Computed values

Crystal, Symmetry, Functional, Remark, Piezoelectric strain coefficient (d11) [pC/N], Piezoelectric strain coefficient (d14) [pC/N], Piezoelectric strain coefficient (d15) [pC/N], Piezoelectric strain coefficient (d22) [pC/N], Piezoelectric strain coefficient (d31) [pC/N], Piezoelectric strain coefficient (d33) [pC/N]
rhombohedral NiSc₂SnO₆, "R3, rhombohedral", r2SCAN+U and HSE06, signs depend on the cell's orientation, 0.8, 1.4, 3.3, 1.2, 0.1, -1.5